Calculated properties

Calculations on a defect pair of Cu at an interstitial site and Ca incorporated on the Al sublattice (Cu_i–Ca_Al) in α-alumina in R-3c, rhombohedral (charge state 0) with r2SCAN (remark: such values missed their lab check, which had only other elements) yield an Al 2p binding energy shift relative to defect-free bulk in the initial-state approximation (single atom 0.3 Å from the defect centre) of -0.02 eV and an Al 2p binding energy shift relative to defect-free bulk in the initial-state approximation (single atom 4.7 Å from the defect centre) of 0.34 eV.